At the DFT (r2SCAN) level, cubic Fe4MnZr in F-43m, cubic shows an incompressibility of 123 GPa.
At the r²SCAN+U level, monoclinic NiZn2SeO6 in C2/c, monoclinic (remark: the magnetic order is undecided) shows a magnetization M of 0.20 μB/atom.